DFT results

HSE12s gives a thin (001)-oriented layer of Sn2Lu (thickness t ≈ 8 Å) a density of states within about 0.2 eV of the Fermi energy of 0.420 states/eV per atom.
HSE06 predicts that Cu2NiPd(10-10) surface (space group R-3m, rhombohedral) (6.0 Å thick film) has a density of states within about 0.2 eV of the Fermi energy of 0.295 states/eV per atom, a spin polarization near EF of 7.16 % and a maximum local spin moment of 1.003 μB.